Simulation summary

With DFT (PBEsol), we obtain for a Gd dopant on a Si site in 4H-silicon carbide (4H polytype, quasi-cubic (k) Si site, charge -1) (remark: from a small supercell, whose images affect the defect strongly) an on-site force constant of Gd (softest direction) of 20.4 eV/Å², an on-site force constant of Gd (intermediate direction) of 22.4 eV/Å² and an on-site force constant of Gd (stiffest direction) of 22.4 eV/Å².